{"formula": "Ti6ZnAs2", "sg": "P-62m", "xc": "r²SCAN", "width of the hyperbolic frequency range [eV]": 0.00, "avg. Im ε_inter for λ from 800 to 2500 nm": 32}
{"formula": "SrPdCu2Ga", "sg": "Imm2", "xc": "r²SCAN", "width of the hyperbolic frequency range [eV]": 0.00, "avg. Im ε_inter for λ from 800 to 2500 nm": 37}
{"formula": "MnFeAl", "sg": "I4mm", "xc": "r²SCAN", "width of the hyperbolic frequency range [eV]": 0.00, "avg. Im ε_inter for λ from 800 to 2500 nm": 21}
{"formula": "LaIrGa4", "sg": "Cmcm", "xc": "r²SCAN", "width of the hyperbolic frequency range [eV]": 0.00, "avg. Im ε_inter for λ from 800 to 2500 nm": 44}
{"formula": "CaSn4", "sg": "Imma", "xc": "r²SCAN", "width of the hyperbolic frequency range [eV]": 0.00, "avg. Im ε_inter for λ from 800 to 2500 nm": 72}
{"formula": "LaMg11Pd", "sg": "C2/m", "xc": "r²SCAN", "width of the hyperbolic frequency range [eV]": 0.00, "avg. Im ε_inter for λ from 800 to 2500 nm": 54}
{"formula": "Sc2PtZn2", "sg": "Cmmm", "xc": "r²SCAN", "width of the hyperbolic frequency range [eV]": 0.00, "avg. Im ε_inter for λ from 800 to 2500 nm": 30}
{"formula": "LaAg7Zn5", "sg": "Imm2", "xc": "r²SCAN", "width of the hyperbolic frequency range [eV]": 0.00, "avg. Im ε_inter for λ from 800 to 2500 nm": 57}
{"formula": "Ti", "sg": "P6_3/mmc", "xc": "r²SCAN", "width of the hyperbolic frequency range [eV]": 0.00, "avg. Im ε_inter for λ from 800 to 2500 nm": 43}
{"formula": "Sc3Pd4", "sg": "R-3", "xc": "r²SCAN", "width of the hyperbolic frequency range [eV]": 0.00, "avg. Im ε_inter for λ from 800 to 2500 nm": 44}
{"formula": "Ir", "sg": "R-3m", "xc": "r²SCAN", "width of the hyperbolic frequency range [eV]": 0.00, "avg. Im ε_inter for λ from 800 to 2500 nm": 47}
{"formula": "LaPdCuGa2", "sg": "I-4m2", "xc": "r²SCAN", "width of the hyperbolic frequency range [eV]": 0.00, "avg. Im ε_inter for λ from 800 to 2500 nm": 34}